First-principles data

With HSE12s, we obtain for the lanthanum platinum germanide LaPtGe3 (space group I4mm) a density of states within about 0.2 eV of the Fermi level of 0.201 states/eV per atom, a shear modulus (Hill average) of 45.46 GPa, a Young's modulus (Hill average) of 119.6 GPa, an elastic constant C11 of 155.6 GPa, an elastic constant C12 of 96.33 GPa and an elastic constant C13 of 74.24 GPa. Calculations on Zr4PdZn (space group P4/mmm) with HSE06 yield a density of states within about 0.2 eV of the Fermi level of 0.515 states/eV per atom. Calculations on Pt3Cd (space group Pm-3m) (+1.6% biaxial strain in the (001) plane) with PBEsol yield a density of states within about 0.2 eV of the Fermi level of 0.906 states/eV per atom, a mean Fermi velocity of 4.354 10⁵ m/s, an energy relative to the unstrained cell of 4.513 meV/atom and a mean in-plane stress, positive in tension of 2.690 GPa. With r2SCAN, we obtain for Ti4C2PS (space group P-6m2) a density of states within about 0.2 eV of the Fermi level of 0.416 states/eV per atom. With SCAN, we obtain for ordered PbGe0.5Si2.5 (space group P3m1) a density of states within about 0.2 eV of the Fermi level of 0.140 states/eV per atom. Calculations on the lanthanum platinum boride LaPt3B (space group Pm-3m) with HSE06 yield a density of states within about 0.2 eV of the Fermi level of 0.536 states/eV per atom. Calculations on the zirconium hafnium carbide ZrHf2C2 (space group Immm) with LDA yield a density of states within about 0.2 eV of the Fermi level of 0.477 states/eV per atom. With r2SCAN, we obtain for the magnesium lanthanum copper germanide MgLaCu2Ge2 (space group P-3m1) (at the lattice parameters of MgLaPd2Ge2) a density of states within about 0.2 eV of the Fermi level of 0.377 states/eV per atom, a Drude plasma energy (mean over directions) of 4.324 eV, a Drude plasma energy (in the basal plane) of 4.186 eV, a Drude plasma energy (along c) of 4.588 eV, a resistivity times mean free path, ρλ (mean over directions) of 16.63 10⁻¹⁶ Ω m² and a resistivity times mean free path, ρλ (in the basal plane) of 17.70 10⁻¹⁶ Ω m². Calculations on ZrTaFe2 intermetallic (space group P4/mmm) with PBEsol yield a density of states within about 0.2 eV of the Fermi level of 0.737 states/eV per atom, a mean Fermi velocity of 3.294 10⁵ m/s, a spin polarisation near the Fermi level of 61.68 % and a largest spin moment on one atom of 0.733 μB. With PBEsol, we obtain for LaCa4Mg intermetallic (space group P4/mmm) (remark: doubtful) a density of states within about 0.2 eV of the Fermi level of 1.479 states/eV per atom. With MN15-L, we obtain for Sc2ZrPd3 (space group P4/mmm) a density of states within about 0.2 eV of the Fermi level of 0.830 states/eV per atom. With PBEsol, we obtain for TiRuAl6 (space group P4/mmm) a density of states within about 0.2 eV of the Fermi level of 0.415 states/eV per atom, a shear modulus (Hill average) of 75.29 GPa, a Young's modulus (Hill average) of 189.3 GPa, an elastic constant C11 of 216.0 GPa, an elastic constant C12 of 77.21 GPa and an elastic constant C13 of 97.39 GPa. Calculations on ZrRh2Ag (space group P4/mmm) with HSE12s yield a density of states within about 0.2 eV of the Fermi level of 0.471 states/eV per atom and a mean Fermi velocity of 5.063 10⁵ m/s. Calculations on the tin germanide SnGe2 (space group P-3m1) ((0001) plane strained biaxially by +1%) with LDA yield a density of states within about 0.2 eV of the Fermi level of 0.046 states/eV per atom, an energy relative to the unstrained cell of 2.234 meV/atom and a mean in-plane stress, positive in tension of 1.354 GPa. Calculations on HfZr2Ni intermetallic (space group P4/mmm) (at the lattice parameters of HfZr2Pd) with PBEsol yield a density of states within about 0.2 eV of the Fermi level of 0.974 states/eV per atom and a mean Fermi velocity of 3.006 10⁵ m/s. With r²SCAN+SOC, we obtain for ZrPdCu (space group I4mm) a density of states within about 0.2 eV of the Fermi level of 0.437 states/eV per atom and a mean Fermi velocity of 4.667 10⁵ m/s. With r²SCAN-L, we obtain for SnSiC3 (space group R-3m) (at the lattice parameters of GeSiC3) a density of states within about 0.2 eV of the Fermi level of 0.115 states/eV per atom. Calculations on Zn2MgAl2 intermetallic (space group I4/mmm) with LDA yield a density of states within about 0.2 eV of the Fermi level of 0.283 states/eV per atom. With MS-B86bl, we obtain for NbPd2Al intermetallic (space group P4/mmm) a density of states within about 0.2 eV of the Fermi level of 0.591 states/eV per atom and a mean Fermi velocity of 4.771 10⁵ m/s. Calculations on Ca2La2Rh intermetallic (space group P4/mmm) with r²SCAN+rVV10 yield a density of states within about 0.2 eV of the Fermi level of 0.877 states/eV per atom. With WC, we obtain for AgCu2 intermetallic (space group Immm) a density of states within about 0.2 eV of the Fermi level of 0.268 states/eV per atom, a mean Fermi velocity of 10.91 10⁵ m/s, a Drude plasma energy (mean over directions) of 8.755 eV and a resistivity times mean free path, ρλ (mean over directions) of 7.568 10⁻¹⁶ Ω m². With LDA, we obtain for In3Ir2Ag intermetallic (space group P4/mmm) a density of states within about 0.2 eV of the Fermi level of 0.367 states/eV per atom. With PBEsol, we obtain for the scandium antimonide ScSb (space group P63/mmc) (P = 2 GPa) a density of states within about 0.2 eV of the Fermi level of 0.244 states/eV per atom, a mean Fermi velocity of 5.172 10⁵ m/s, a Drude plasma energy (mean over directions) of 2.839 eV, a Drude plasma energy (in the basal plane) of 3.056 eV, a Drude plasma energy (along c) of 2.345 eV and a resistivity times mean free path, ρλ (mean over directions) of 36.98 10⁻¹⁶ Ω m². With SG4, we obtain for NiAs-type PtSn (space group P63/mmc) a density of states within about 0.2 eV of the Fermi level of 0.359 states/eV per atom and a mean Fermi velocity of 9.925 10⁵ m/s. Calculations on CaFe3ZnAl intermetallic (space group P2/m) with PBEsol+SOC yield a density of states within about 0.2 eV of the Fermi level of 0.921 states/eV per atom, a largest spin moment on one atom of 2.199 μB and a largest orbital moment on one atom, in size of 0.070 μB. Calculations on TiRhZn intermetallic (space group P4mm) with SOGGA yield a density of states within about 0.2 eV of the Fermi level of 0.547 states/eV per atom. Calculations on IrAl5 intermetallic (space group Pmmm) with r2SCAN yield a density of states within about 0.2 eV of the Fermi level of 0.344 states/eV per atom. Calculations on CdGe2As2 (space group R-3m) with rev-vdW-DF2 yield a density of states within about 0.2 eV of the Fermi level of 0.267 states/eV per atom. Calculations on Sr2AuGa3 (space group P-6m2) with PBEsol yield a density of states within about 0.2 eV of the Fermi level of 0.607 states/eV per atom, a Drude plasma energy (mean over directions) of 4.559 eV, a Drude plasma energy (in the basal plane) of 4.505 eV, a Drude plasma energy (along c) of 4.666 eV, a resistivity times mean free path, ρλ (mean over directions) of 14.65 10⁻¹⁶ Ω m² and a resistivity times mean free path, ρλ (in the basal plane) of 15.32 10⁻¹⁶ Ω m². Calculations on the tantalum nickel silicide TaNiSi (space group F-43m) with AM05 yield a density of states within about 0.2 eV of the Fermi level of 0.741 states/eV per atom and a mean Fermi velocity of 3.835 10⁵ m/s. With r2SCAN, we obtain for WMoRu3Ag3 intermetallic (space group Amm2) a density of states within about 0.2 eV of the Fermi level of 0.572 states/eV per atom. With TASK, we obtain for MnFe2Co3 intermetallic (space group P2/m) a density of states within about 0.2 eV of the Fermi level of 0.828 states/eV per atom, a spin polarisation near the Fermi level of -69.77 % and a largest spin moment on one atom of 3.301 μB.